Simulation summary

transition-state theory on ωB97M-V//r2SCAN+rVV10 run on hydroxylated α-Al2O3(0001) surface (15.3 bridging OH nm⁻²), reaction O-AlMeCl* + O3 → O-AlCl(OOOMe)* (oxidant's insertion; following O-H* + AlMe2Cl → O-AlMeCl* + CH4; the grafted Al is bonded to one O and two OH of the surface), cell cross-section 1.37 nm² parallel to the surface (remark: not checked against measurements; a barrierless path may exist; a higher saddle may lie on the way; its electronic state is in doubt; one determinant describes ozone poorly; the saddle covers only a later part of the step) finished: log10 k (s⁻¹) for barrier crossing from the initial state of the path, 100 °C = 8.3, log10 k (s⁻¹) for barrier crossing from the initial state of the path, 200 °C = 8.9, log10 k (s⁻¹) for barrier crossing from the initial state of the path, 300 °C = 9.4, log10 k (s⁻¹) for barrier crossing from the initial state of the path, 400 °C = 9.7
transition-state theory on RPBE//r2SCAN+rVV10 run on otherwise H-covered Si(110), reaction GeH3* → GeH* + H2(g) (elimination from an adsorbed fragment; the group's H leaves with one of its own H atoms) at two bonded surface atoms (Ge-GeH3 and Ge-H), 1.25 nm² cell (remark: not checked against measurements; a higher saddle may lie on the way; the surface rearranged as it relaxed) finished: log10 of the rate constant in s⁻¹ at 400 °C = 1.9, log10 of the rate constant in s⁻¹ at 600 °C = 4.5, log10 of the rate constant in s⁻¹ at 800 °C = 6.2, log10 of the rate constant in s⁻¹ at 1000 °C = 7.3